scalar-relativistic PBE0 predicts that the Li + Re system (two neutral atoms in free space) (lowest electronic state found, relative to the separate atoms) (remark: not checked against measurements; lacks spin-orbit coupling, which matters here) has an interatomic potential at 0.7 Å of 122.8 eV, an interatomic potential at 0.8 Å of 74.89 eV, an interatomic potential at 0.9 Å of 46.21 eV, an interatomic potential at 1 Å of 28.79 eV, an interatomic potential at 1.1 Å of 18.27 eV and an interatomic potential at 1.2 Å of 11.98 eV.

scalar-relativistic PBE0 predicts that the Ga + Kr system (two neutral atoms in free space) (lowest electronic state found, relative to the separate atoms) (remark: not checked against measurements) has an interatomic potential at 0.25 Å of 11288.7 eV, an interatomic potential at 0.3 Å of 7322.8 eV, an interatomic potential at 0.35 Å of 4874.1 eV, an interatomic potential at 0.4 Å of 3405.7 eV, an interatomic potential at 0.45 Å of 2438.8 eV and an interatomic potential at 0.5 Å of 1777.1 eV.

scalar-relativistic r2SCAN gives the He + Mo system (two neutral atoms in free space) (lowest electronic state found, relative to the separate atoms) (remark: not checked against measurements) an interatomic potential at 2.2 Å of 0.380 eV, an interatomic potential at 2.4 Å of 0.238 eV, an interatomic potential at 2.6 Å of 0.150 eV, an interatomic potential at 2.8 Å of 0.094 eV and an interatomic potential at 3 Å of 0.058 eV.

scalar-relativistic ωB97M-V gives an isolated pair of neutral P and Os atoms (lowest electronic state found, relative to the separate atoms) (remark: not checked against measurements) an interatomic potential at 0.6 Å of 878.6 eV, an interatomic potential at 0.7 Å of 518.5 eV and an interatomic potential at 0.8 Å of 317.1 eV.

scalar-relativistic Hartree-Fock predicts that an isolated pair of neutral Mn and Sr atoms (lowest electronic state found, relative to the separate atoms) (remark: not checked against measurements) has an interatomic potential at 0.25 Å of 9815.3 eV, an interatomic potential at 0.3 Å of 6511.8 eV, an interatomic potential at 0.35 Å of 4355.4 eV, an interatomic potential at 0.4 Å of 2994.0 eV, an interatomic potential at 0.45 Å of 2144.2 eV and an interatomic potential at 0.5 Å of 1582.0 eV.

scalar-relativistic LDA gives an isolated pair of neutral V and Rh atoms (lowest electronic state found, relative to the separate atoms) (remark: not checked against measurements) an interatomic potential at 0.6 Å of 961.9 eV, an interatomic potential at 0.7 Å of 527.7 eV, an interatomic potential at 0.8 Å of 294.8 eV, an interatomic potential at 0.9 Å of 169.8 eV, an interatomic potential at 1 Å of 99.23 eV and an interatomic potential at 1.1 Å of 56.96 eV.

scalar-relativistic MP2 gives an isolated pair of neutral N and Ca atoms (lowest electronic state found, relative to the separate atoms) (remark: not checked against measurements; the basis may hold a barely bound electron too tightly) an interatomic potential at 0.5 Å of 384.0 eV.

scalar-relativistic LDA gives the Sc + Tc system (two neutral atoms in free space) (lowest electronic state found, relative to the separate atoms) (remark: not checked against measurements) an interatomic potential at 0.25 Å of 9397.0 eV, an interatomic potential at 0.3 Å of 6250.5 eV, an interatomic potential at 0.35 Å of 4229.8 eV, an interatomic potential at 0.4 Å of 2931.8 eV, an interatomic potential at 0.45 Å of 2103.7 eV and an interatomic potential at 0.5 Å of 1546.3 eV.